Simulation summary

a freestanding (001)-oriented monoclinic ZrO2 (P21/c) thin film with a thickness of 6 cation layers (27 Å² surface cell, 2 O swapped for NH on each of the top and bottom faces) was studied in r²SCAN+rVV10 (remark: not checked against measurements; sensitive to the arrangement of H), where its size of the vacuum-level shift from one face to the other equals 0.00 eV and its ionisation energy change ΔIE from the bare film (bulk band-edge reference, two-face average) equals -1.72 eV.
a free-standing (100) film of 6 cation layers cut from monoclinic (P21/c) HfO2 (with 2 HCl taken up on each face per 27 Å² cell) was studied in LDA on r²SCAN+rVV10 geometries (remark: not checked against measurements; sensitive to the arrangement of H), where its size of the vacuum-level shift from one face to the other equals 0.00 eV.
a freestanding (010)-oriented monoclinic Hf0.5Zr0.5O2 (P21/c) thin film with a thickness of 6 cation layers (alternating Hf and Zr planes, 2 O replaced by NH per 27 Å² cell on each surface) was studied in r²SCAN+rVV10 (remark: not checked against measurements; sensitive to the arrangement of H), where its size of the vacuum-level shift from one face to the other equals 0.01 eV and its ionisation energy change ΔIE from the bare film (bulk band-edge reference, two-face average) equals -2.32 eV.